Relaxed structures from a DFT study of interstitial Zn at the Al core of the 30° Shockley partial in AlSb (F-43m)

They can include metastable forms and reference structures, such as a clean host or a free molecule. Learned potentials proposed many of the starting structures, and made any amorphous part.

The defect in the perfect supercell (Al288Sb288Zn, charge +2), relaxed in r2SCAN:
577
Lattice="22.7057 -21.4071 0 22.7057 21.4071 0 0 0 17.4789" pbc="T T T"
Sb 22.709 -18.732 0.001
Al 25.234 -17.842 0
Sb 17.664 -15.159 0.001
Sb 25.229 -15.166 0
Al 20.189 -14.269 0.001
Al 27.752 -14.279 0
Sb 12.616 -11.59 0
Sb 20.183 -11.595 0
Sb 27.749 -11.601 0.001
Al 15.14 -10.7 0
Al 22.706 -10.706 0
Al 30.271 -10.719 0.003
Sb 15.137 -8.026 0
Sb 22.702 -8.03 0
Sb 30.269 -8.038 0.007
Al 32.786 -7.154 0.013
Al 10.092 -7.134 0
Al 17.66 -7.135 0
Al 25.222 -7.142 0.003
Sb 10.092 -4.46 0
Sb 17.658 -4.46 0
Sb 25.22 -4.464 0
Sb 32.81 -4.47 0.021
Sb 40.372 -4.463 0.005
Al 5.049 -3.569 0
Al 12.614 -3.569 0
Al 20.178 -3.567 0.001
Al 27.738 -3.579 0.014
Al 35.331 -3.575 0.017
Sb 5.048 -0.894 0
Sb 12.614 -0.894 0
Sb 20.179 -0.892 0
Sb 35.335 -0.901 0.021
Sb 42.895 -0.893 0.004
Al 0.009 0.001 0
Al 7.571 -0.003 0
Al 15.135 -0.002 0
Al 22.696 0.004 0.001
Al 37.857 0.016 0.013
Sb 7.569 2.673 0
Sb 15.135 2.674 0
Sb 22.699 2.678 0
Sb 37.851 2.685 0.007
Al 10.092 3.562 0
Al 17.656 3.567 0.001
Al 25.216 3.577 0.003
Al 32.804 3.584 0.014
Al 40.379 3.577 0.003
Sb 10.091 6.239 0.001
Sb 17.659 6.242 0.001
Sb 25.224 6.249 0.001
Sb 32.799 6.253 0
Al 12.613 7.127 0
Al 20.179 7.136 0.001
Al 27.744 7.143 0.001
Al 35.324 7.145 0.003
Sb 12.616 9.806 0.004
Sb 20.183 9.811 0.001
Sb 27.751 9.815 0
Al 15.139 10.695 0.001
Al 22.705 10.704 0.001
Al 30.273 10.708 0.001
Sb 15.142 13.375 0.005
Sb 22.708 13.379 0.001
Sb 30.275 13.381 0
Al 17.668 14.266 0.002
Al 25.231 14.272 0.001
Sb 25.231 16.946 0.001
Al 20.193 17.838 0.001
Al 30.204 0.049 0.113
Al 21.453 -17.837 2.185
Sb 21.447 -15.163 2.185
Sb 29.013 -15.168 2.185
Al 16.405 -14.264 2.186
Al 23.97 -14.274 2.185
Sb 16.4 -11.592 2.185
Sb 23.966 -11.598 2.185
Sb 31.535 -11.603 2.186
Al 11.354 -10.699 2.185
Al 18.924 -10.702 2.185
Al 26.487 -10.711 2.186
Sb 11.354 -8.025 2.185
Sb 18.92 -8.027 2.184
Sb 26.484 -8.034 2.186
Sb 34.061 -8.034 2.189
Al 13.876 -7.134 2.185
Al 21.441 -7.137 2.185
Al 29.003 -7.148 2.191
Al 36.584 -7.144 2.188
Sb 6.308 -4.46 2.185
Sb 13.876 -4.46 2.185
Sb 21.44 -4.461 2.184
Sb 29.006 -4.469 2.19
Sb 36.59 -4.466 2.194
Al 8.831 -3.569 2.185
Al 16.397 -3.568 2.185
Al 23.959 -3.569 2.187
Al 31.521 -3.58 2.197
Al 39.114 -3.567 2.188
Sb 1.264 -0.893 2.186
Sb 8.831 -0.894 2.185
Sb 16.397 -0.893 2.185
Sb 23.96 -0.893 2.184
Sb 31.549 -0.901 2.203
Sb 39.111 -0.892 2.19
Al 3.789 -0.002 2.185
Al 11.353 -0.003 2.185
Al 18.917 0.001 2.185
Al 26.474 0.009 2.195
Al 34.066 0.018 2.196
Al 41.637 0.005 2.187
Sb 3.786 2.674 2.185
Sb 11.352 2.673 2.185
Sb 18.918 2.676 2.185
Sb 26.484 2.68 2.185
Sb 34.065 2.686 2.19
Sb 41.633 2.678 2.187
Al 6.309 3.563 2.185
Al 13.874 3.564 2.185
Al 21.437 3.571 2.186
Al 28.999 3.58 2.194
Al 36.59 3.582 2.191
Sb 13.875 6.241 2.186
Sb 21.441 6.245 2.186
Sb 29.012 6.251 2.184
Sb 36.585 6.252 2.186
Al 8.829 7.126 2.185
Al 16.397 7.132 2.185
Al 23.961 7.14 2.186
Al 31.535 7.144 2.187
Sb 16.399 9.809 2.186
Sb 23.966 9.814 2.186
Sb 31.537 9.816 2.185
Al 11.35 10.692 2.187
Al 18.922 10.701 2.186
Al 26.488 10.706 2.186
Sb 18.924 13.378 2.187
Sb 26.491 13.38 2.186
Al 21.448 14.271 2.186
Al 29.014 14.272 2.185
Sb 21.448 16.946 2.186
Al 23.972 17.839 2.185
Sb 22.709 -18.732 4.37
Al 25.233 -17.842 4.37
Sb 17.664 -15.159 4.37
Sb 25.229 -15.166 4.37
Al 20.188 -14.269 4.37
Al 27.752 -14.278 4.37
Sb 12.616 -11.59 4.37
Sb 20.183 -11.595 4.37
Sb 27.749 -11.601 4.37
Al 15.14 -10.699 4.37
Al 22.706 -10.706 4.37
Al 30.271 -10.715 4.37
Sb 15.137 -8.026 4.369
Sb 22.702 -8.03 4.37
Sb 30.272 -8.036 4.37
Al 10.092 -7.134 4.37
Al 17.66 -7.135 4.369
Al 25.222 -7.141 4.37
Al 32.792 -7.147 4.371
Sb 10.092 -4.46 4.37
Sb 17.659 -4.46 4.369
Sb 25.221 -4.464 4.37
Sb 32.8 -4.467 4.37
Sb 40.371 -4.461 4.371
Al 5.048 -3.569 4.37
Al 12.614 -3.568 4.369
Al 20.179 -3.568 4.369
Al 27.737 -3.57 4.37
Al 35.32 -3.568 4.371
Sb 5.047 -0.894 4.37
Sb 12.614 -0.893 4.37
Sb 20.18 -0.892 4.37
Sb 27.745 -0.895 4.37
Sb 35.328 -0.892 4.37
Sb 42.893 -0.892 4.37
Al 0.007 0.001 4.37
Al 7.57 -0.003 4.37
Al 15.135 -0.001 4.37
Al 22.698 0.004 4.37
Al 30.257 0.013 4.372
Al 37.852 0.009 4.371
Sb 7.569 2.673 4.37
Sb 15.135 2.675 4.37
Sb 22.701 2.677 4.37
Sb 30.275 2.683 4.37
Sb 37.85 2.681 4.37
Al 10.092 3.562 4.37
Al 17.656 3.567 4.37
Al 25.218 3.575 4.37
Al 32.795 3.583 4.37
Al 40.375 3.575 4.37
Sb 10.091 6.239 4.37
Sb 17.658 6.243 4.37
Sb 25.226 6.247 4.37
Sb 32.799 6.252 4.37
Al 12.613 7.129 4.37
Al 20.179 7.136 4.37
Al 27.746 7.141 4.37
Al 35.323 7.146 4.37
Sb 12.614 9.808 4.37
Sb 20.183 9.812 4.37
Sb 27.752 9.814 4.37
Al 15.137 10.697 4.37
Al 22.705 10.705 4.37
Al 30.274 10.708 4.37
Sb 15.14 13.375 4.371
Sb 22.707 13.38 4.37
Sb 30.275 13.381 4.37
Al 17.663 14.269 4.371
Al 25.23 14.272 4.37
Sb 25.23 16.947 4.37
Al 20.19 17.84 4.37
Al 29.003 -7.148 6.549
Sb 29.006 -4.469 6.55
Sb 36.589 -4.465 6.547
Al 31.521 -3.58 6.545
Sb 31.549 -0.901 6.542
Al 26.473 0.009 6.546
Al 34.065 0.018 6.544
Al 28.999 3.581 6.546
Al 36.59 3.582 6.549
Al 21.452 -17.837 6.554
Sb 21.447 -15.163 6.554
Sb 29.013 -15.168 6.554
Al 16.405 -14.265 6.553
Al 23.97 -14.274 6.554
Sb 16.4 -11.592 6.554
Sb 23.966 -11.598 6.554
Sb 31.535 -11.602 6.553
Al 11.354 -10.698 6.554
Al 18.924 -10.702 6.554
Al 26.487 -10.711 6.553
Sb 11.354 -8.025 6.554
Sb 18.92 -8.027 6.554
Sb 26.484 -8.034 6.553
Sb 34.06 -8.034 6.552
Al 13.876 -7.134 6.554
Al 21.441 -7.137 6.554
Al 36.583 -7.144 6.553
Sb 6.308 -4.46 6.554
Sb 13.876 -4.46 6.554
Sb 21.44 -4.461 6.554
Al 8.831 -3.569 6.554
Al 16.397 -3.568 6.554
Al 23.958 -3.569 6.553
Al 39.113 -3.567 6.553
Sb 1.264 -0.893 6.554
Sb 8.831 -0.894 6.554
Sb 16.397 -0.893 6.554
Sb 23.959 -0.893 6.555
Sb 39.111 -0.892 6.552
Al 3.788 -0.002 6.555
Al 11.353 -0.003 6.554
Al 18.917 0.001 6.554
Al 41.637 0.005 6.554
Sb 3.786 2.673 6.554
Sb 11.353 2.673 6.554
Sb 18.918 2.676 6.554
Sb 26.484 2.681 6.555
Sb 34.065 2.686 6.55
Sb 41.633 2.678 6.553
Al 6.309 3.563 6.554
Al 13.874 3.564 6.555
Al 21.437 3.571 6.554
Sb 13.875 6.242 6.554
Sb 21.442 6.245 6.554
Sb 29.012 6.251 6.555
Sb 36.585 6.252 6.553
Al 8.829 7.126 6.554
Al 16.397 7.132 6.555
Al 23.961 7.14 6.554
Al 31.534 7.145 6.553
Sb 16.399 9.809 6.555
Sb 23.966 9.814 6.554
Sb 31.537 9.817 6.555
Al 11.35 10.693 6.554
Al 18.922 10.701 6.555
Al 26.489 10.706 6.554
Sb 18.924 13.378 6.554
Sb 26.491 13.38 6.554
Al 21.448 14.271 6.555
Al 29.014 14.273 6.554
Sb 21.447 16.946 6.555
Al 23.972 17.839 6.555
Al 30.204 0.049 8.632
Sb 22.709 -18.732 8.739
Al 25.233 -17.842 8.739
Sb 17.664 -15.159 8.738
Sb 25.229 -15.166 8.739
Al 20.189 -14.269 8.739
Al 27.752 -14.279 8.739
Sb 12.616 -11.59 8.739
Sb 20.183 -11.595 8.739
Sb 27.749 -11.601 8.738
Al 15.14 -10.699 8.739
Al 22.706 -10.706 8.739
Al 30.271 -10.718 8.736
Sb 15.137 -8.026 8.739
Sb 22.702 -8.03 8.739
Sb 30.268 -8.037 8.733
Al 32.786 -7.153 8.727
Al 10.092 -7.134 8.739
Al 17.659 -7.135 8.739
Al 25.222 -7.142 8.736
Sb 10.092 -4.46 8.739
Sb 17.658 -4.46 8.739
Sb 25.219 -4.464 8.739
Sb 32.81 -4.469 8.72
Sb 40.371 -4.463 8.736
Al 5.049 -3.569 8.739
Al 12.614 -3.569 8.739
Al 20.178 -3.567 8.738
Al 27.737 -3.579 8.726
Al 35.33 -3.574 8.724
Sb 5.048 -0.894 8.739
Sb 12.614 -0.893 8.739
Sb 20.178 -0.892 8.739
Sb 27.726 -0.901 8.743
Sb 35.334 -0.9 8.72
Sb 42.893 -0.893 8.737
Al 0.008 0.001 8.74
Al 7.571 -0.003 8.739
Al 15.135 -0.001 8.739
Al 22.696 0.004 8.738
Al 37.855 0.016 8.727
Sb 7.569 2.673 8.739
Sb 15.135 2.674 8.739
Sb 22.699 2.678 8.739
Sb 30.275 2.703 8.743
Sb 37.85 2.685 8.733
Al 10.092 3.562 8.739
Al 17.656 3.567 8.739
Al 25.215 3.577 8.736
Al 32.803 3.586 8.726
Al 40.378 3.576 8.736
Sb 10.091 6.239 8.739
Sb 17.659 6.242 8.739
Sb 25.224 6.249 8.739
Sb 32.799 6.254 8.739
Al 12.613 7.128 8.74
Al 20.179 7.136 8.739
Al 27.744 7.143 8.739
Al 35.324 7.146 8.736
Sb 12.616 9.808 8.737
Sb 20.183 9.811 8.739
Sb 27.751 9.815 8.74
Al 15.139 10.696 8.74
Al 22.705 10.704 8.739
Al 30.273 10.708 8.739
Sb 15.142 13.375 8.736
Sb 22.708 13.379 8.739
Sb 30.275 13.381 8.739
Al 17.667 14.266 8.74
Al 25.231 14.272 8.739
Sb 25.231 16.946 8.739
Al 20.192 17.838 8.74
Al 21.454 -17.837 10.924
Sb 21.447 -15.163 10.924
Sb 29.013 -15.167 10.924
Al 16.406 -14.265 10.922
Al 23.971 -14.274 10.924
Sb 16.4 -11.592 10.924
Sb 23.966 -11.598 10.924
Sb 31.534 -11.602 10.922
Al 11.354 -10.699 10.924
Al 18.924 -10.702 10.924
Al 26.488 -10.712 10.922
Sb 11.354 -8.026 10.924
Sb 18.92 -8.027 10.924
Sb 26.482 -8.033 10.923
Sb 34.07 -8.035 10.905
Al 29.002 -7.152 10.91
Al 36.598 -7.151 10.926
Al 13.876 -7.134 10.924
Al 21.442 -7.137 10.924
Sb 6.309 -4.46 10.924
Sb 13.875 -4.46 10.924
Sb 21.439 -4.461 10.924
Sb 28.986 -4.469 10.926
Sb 36.594 -4.468 10.903
Al 8.832 -3.569 10.924
Al 16.397 -3.568 10.924
Al 23.956 -3.568 10.921
Al 31.503 -3.611 10.874
Al 39.125 -3.578 10.927
Sb 1.265 -0.893 10.924
Sb 8.831 -0.894 10.924
Sb 16.396 -0.893 10.924
Sb 23.957 -0.892 10.925
Sb 31.514 -0.876 10.889
Sb 39.115 -0.9 10.905
Al 3.789 -0.002 10.924
Al 11.353 -0.003 10.924
Al 18.916 0.001 10.924
Al 26.467 0.015 10.924
Al 34.089 0.046 10.874
Al 41.649 0.007 10.924
Sb 3.786 2.674 10.924
Sb 11.353 2.673 10.924
Sb 18.917 2.676 10.924
Sb 26.478 2.684 10.925
Sb 34.059 2.705 10.926
Sb 41.632 2.679 10.922
Al 6.31 3.563 10.924
Al 13.874 3.563 10.924
Al 21.436 3.571 10.924
Al 28.991 3.584 10.924
Al 36.593 3.584 10.91
Sb 13.876 6.241 10.924
Sb 21.441 6.245 10.924
Sb 29.01 6.253 10.925
Sb 36.584 6.254 10.923
Al 8.83 7.125 10.924
Al 16.398 7.13 10.924
Al 23.961 7.14 10.924
Al 31.533 7.146 10.922
Sb 16.401 9.808 10.924
Sb 23.966 9.814 10.924
Sb 31.536 9.817 10.924
Al 11.353 10.681 10.924
Al 18.924 10.699 10.924
Al 26.488 10.707 10.924
Sb 18.926 13.376 10.923
Sb 26.491 13.38 10.924
Al 21.45 14.27 10.924
Al 29.014 14.272 10.924
Sb 21.449 16.946 10.924
Al 23.974 17.839 10.924
Sb 22.71 -18.731 13.109
Al 25.235 -17.841 13.109
Sb 17.662 -15.158 13.109
Sb 25.23 -15.165 13.109
Al 20.19 -14.27 13.109
Al 27.753 -14.279 13.109
Sb 12.616 -11.59 13.109
Sb 20.183 -11.595 13.109
Sb 27.747 -11.6 13.109
Al 15.14 -10.7 13.109
Al 22.706 -10.707 13.109
Al 30.272 -10.726 13.109
Sb 15.137 -8.026 13.109
Sb 22.702 -8.03 13.109
Sb 30.25 -8.036 13.109
Al 32.796 -7.281 13.112
Al 10.092 -7.134 13.109
Al 17.66 -7.135 13.109
Al 25.222 -7.143 13.109
Sb 10.092 -4.46 13.109
Sb 17.658 -4.46 13.109
Sb 25.213 -4.465 13.109
Sb 32.796 -4.51 13.11
Sb 40.377 -4.466 13.11
Al 5.049 -3.569 13.109
Al 12.614 -3.569 13.109
Al 20.178 -3.567 13.109
Al 27.726 -3.575 13.109
Al 35.38 -3.611 13.111
Zn 32.803 -1.788 13.113
Sb 5.048 -0.894 13.109
Sb 12.614 -0.894 13.109
Sb 20.177 -0.892 13.109
Sb 27.725 -0.901 13.109
Sb 35.368 -0.875 13.11
Sb 42.896 -0.893 13.11
Al 0.011 0.001 13.109
Al 7.571 -0.003 13.109
Al 15.135 -0.002 13.109
Al 22.694 0.004 13.109
Al 30.211 0.045 13.111
Al 37.981 0.049 13.112
Sb 7.57 2.673 13.109
Sb 15.136 2.674 13.109
Sb 22.698 2.678 13.109
Sb 30.274 2.704 13.109
Sb 37.843 2.702 13.109
Al 10.092 3.561 13.109
Al 17.656 3.566 13.109
Al 25.213 3.579 13.109
Al 32.796 3.595 13.109
Al 40.386 3.577 13.109
Sb 10.091 6.239 13.109
Sb 17.659 6.242 13.109
Sb 25.224 6.25 13.109
Sb 32.798 6.26 13.109
Al 12.614 7.125 13.109
Al 20.18 7.135 13.109
Al 27.744 7.144 13.109
Al 35.325 7.146 13.109
Sb 12.617 9.806 13.11
Sb 20.183 9.811 13.11
Sb 27.75 9.816 13.109
Al 15.142 10.691 13.11
Al 22.706 10.704 13.11
Al 30.273 10.708 13.109
Sb 15.147 13.371 13.11
Sb 22.708 13.379 13.11
Sb 30.275 13.381 13.109
Al 17.672 14.263 13.11
Al 25.231 14.272 13.109
Sb 25.231 16.947 13.109
Al 20.197 17.838 13.11
Al 21.455 -17.837 15.294
Sb 21.447 -15.162 15.294
Sb 29.013 -15.168 15.294
Al 16.406 -14.265 15.296
Al 23.971 -14.274 15.294
Sb 16.4 -11.592 15.294
Sb 23.966 -11.597 15.294
Sb 31.534 -11.602 15.296
Al 11.354 -10.699 15.294
Al 18.924 -10.702 15.294
Al 26.488 -10.712 15.296
Sb 11.353 -8.026 15.294
Sb 18.92 -8.027 15.294
Sb 26.483 -8.033 15.295
Sb 34.071 -8.038 15.316
Al 29.003 -7.153 15.308
Al 36.599 -7.153 15.294
Al 13.876 -7.134 15.294
Al 21.442 -7.137 15.294
Sb 6.309 -4.46 15.294
Sb 13.875 -4.46 15.294
Sb 21.439 -4.461 15.294
Sb 28.986 -4.469 15.292
Sb 36.595 -4.469 15.317
Al 8.832 -3.569 15.294
Al 16.397 -3.568 15.294
Al 23.957 -3.568 15.296
Al 31.503 -3.61 15.347
Al 39.126 -3.579 15.294
Sb 1.265 -0.893 15.294
Sb 8.831 -0.894 15.294
Sb 16.396 -0.893 15.294
Sb 23.957 -0.892 15.294
Sb 31.512 -0.875 15.335
Sb 39.119 -0.9 15.316
Al 3.789 -0.002 15.294
Al 11.353 -0.003 15.294
Al 18.916 0.001 15.294
Al 26.467 0.015 15.294
Al 34.088 0.045 15.347
Al 41.651 0.007 15.296
Sb 3.786 2.674 15.294
Sb 11.353 2.673 15.294
Sb 18.917 2.676 15.294
Sb 26.478 2.684 15.294
Sb 34.059 2.704 15.292
Sb 41.633 2.679 15.296
Al 6.31 3.562 15.294
Al 13.874 3.563 15.294
Al 21.436 3.571 15.295
Al 28.991 3.584 15.294
Al 36.594 3.584 15.308
Sb 13.876 6.24 15.294
Sb 21.441 6.245 15.294
Sb 29.01 6.253 15.294
Sb 36.584 6.253 15.295
Al 8.83 7.124 15.294
Al 16.398 7.13 15.294
Al 23.961 7.14 15.295
Al 31.533 7.146 15.297
Sb 16.401 9.808 15.296
Sb 23.966 9.814 15.295
Sb 31.536 9.817 15.294
Al 11.353 10.68 15.296
Al 18.924 10.699 15.295
Al 26.488 10.707 15.295
Sb 18.926 13.376 15.297
Sb 26.491 13.38 15.294
Al 21.45 14.27 15.295
Al 29.014 14.272 15.294
Sb 21.449 16.946 15.296
Al 23.974 17.839 15.294
Sb 27.727 -0.901 17.476
Sb 30.275 2.702 17.475
